1. orthorhombic Ba4BiTeO (space group Cmcm), neutral tellurium vacancy, 28-atom host supercell: SOGGA11 D(E) averaged from about 0.4 eV below to about 0.4 eV above EF 0.727 states/eV per atom
2. tetragonal Mg3Pd4Al (space group I4/mmm): mBEEF D(E) averaged from about 0.4 eV below to about 0.4 eV above EF 0.376 states/eV per atom
3. tetragonal TaTi19Rh12 (space group I4/mmm): r2SCAN meta-GGA D(E) averaged from about 0.4 eV below to about 0.4 eV above EF 0.795 states/eV per atom
4. trigonal TiWCo8Al2 (space group P3m1), neutral cobalt vacancy (site 1 of 4), 36-atom host supercell: GGA-PBEsol D(E) averaged from about 0.4 eV below to about 0.4 eV above EF 1.273 states/eV per atom, degree of spin polarisation around EF -11.65 %, M_tot per cell 8.977 μ_B, maximum atom-resolved spin moment 1.082 μ_B